Calculated properties

bare Rh(111), ordered monolayer of the alkyne C8H6 (R-C≡CH → RCC* + ½ H2, R = phenyl) by r²SCAN+rVV10 on rev-vdW-DF2 geometries (remark: not checked against measurements; a small difference, which magnifies errors) => reaction energy per added molecule (on going from 3.22 to 4.02 per nm², negative if favourable) -2.8 eV, reaction energy per added molecule (on going from 4.02 to 4.60 per nm², negative if favourable) -1.5 eV
pristine (10-10) face of AlN, ordered monolayer of the carboxylic acid C9H18O2 (R-COOH → RCOO* + H*, R = octyl, H* on a surface anion) by BEEF-vdW on rev-vdW-DF2 geometries (remark: not checked against measurements; a small difference, which magnifies errors) => reaction energy per added molecule (on going from 2.59 to 3.24 per nm², negative if favourable) -5.0 eV, reaction energy per added molecule (on going from 3.24 to 4.32 per nm², negative if favourable) -2.8 eV
bare NiAl(110), ordered monolayer of the phosphonic acid C10H6F17O3P (R-PO(OH)2 → RPO3* + H2, R = 1H,1H,2H,2H-perfluorodecyl) by r²SCAN+rVV10 on rev-vdW-DF2 geometries (remark: not checked against measurements; a small difference, which magnifies errors) => reaction energy per added molecule (on going from 2.47 to 2.89 per nm², negative if favourable) -3.2 eV, reaction energy per added molecule (on going from 2.89 to 3.46 per nm², negative if favourable) -3.1 eV
H-terminated Si(110) (one H per surface Si atom), ordered monolayer of the alkyne C14H26 (Si-H* + R-C≡CH → Si-CH=CHR*, R = dodecyl) by r²SCAN+rVV10 on rev-vdW-DF2 geometries (remark: not checked against measurements; a small difference, which magnifies errors) => reaction energy per added molecule (on going from 3.19 to 4.79 per nm², negative if favourable) -2.9 eV
(100) face of bare copper, ordered monolayer of the phosphonic acid C11H23O3P (R-PO(OH)2 → RPO3H* + ½ H2, R = undec-10-enyl) by rev-vdW-DF2 (remark: not checked against measurements; a small difference, which magnifies errors) => reaction energy per added molecule (on going from 3.94 to 4.51 per nm², negative if favourable) -3.1 eV
pristine (110) face of RuO₂, ordered monolayer of the sulfonic acid C8H18O3S (R-SO3H → RSO3* + H*, R = octyl, H* on a surface anion) by BEEF-vdW on rev-vdW-DF2 geometries (remark: not checked against measurements; r2SCAN+rVV10's magnetism here may be an artefact; a small difference, which magnifies errors; at one density or more, without spin, though the layer may be magnetic) => reaction energy per added molecule (on going from 2.55 to 3.40 per nm², negative if favourable) -1.0 eV
rutile TiO₂, clean (110) surface, ordered monolayer of the phosphonic acid C7H9O3P (R-PO(OH)2 → RPO3H* + H*, R = benzyl, H* on a surface anion) by r²SCAN+rVV10 on rev-vdW-DF2 geometries (remark: not checked against measurements; sensitive to the slab's thickness; a small difference, which magnifies errors; at one density or more, not every molecule is bonded to the surface; at one density or more, protons moved, so the layer isn't quite the equation's product) => reaction energy per added molecule (on going from 3.49 to 5.23 per nm², negative if favourable) -1.0 eV
clean α-Al₂O₃(0001) surface, ordered monolayer of the carboxylic acid C13H26O2 (R-COOH → RCOO* + H*, R = dodecyl, H* on a surface anion) by optB88-vdW on rev-vdW-DF2 geometries (remark: not checked against measurements; a small difference, which magnifies errors) => reaction energy per added molecule (on going from 2.56 to 3.41 per nm², negative if favourable) -4.0 eV